When ScGe2F7 (C2) is calculated with r2SCAN+D4, the heat of formation is -3.02 eV/atom.
When CsMnTe2 (I-4m2) is calculated with r2SCAN meta-GGA, the heat of formation is -0.77 eV/atom.
We ran r2SCAN meta-GGA on Y2Zn3P4 (P21/m) and found that its heat of formation is -0.96 eV/atom.
We ran r2SCAN meta-GGA on Ti4NbTc (C2/m) and found that its heat of formation is -0.17 eV/atom.
We ran r2SCAN+rVV10 on BiAlB2S6 (P1) and found that its heat of formation is -0.59 eV/atom.
When HoTl4In5 (Cmmm) is calculated with r2SCAN meta-GGA, the heat of formation is -0.17 eV/atom.
When KNaSn4 (F-43m) is calculated with r2SCAN meta-GGA, the heat of formation is -0.15 eV/atom.
We ran r2SCAN meta-GGA on sulvanite Cu3NbS4 (P-43m) and found that its heat of formation is -0.71 eV/atom.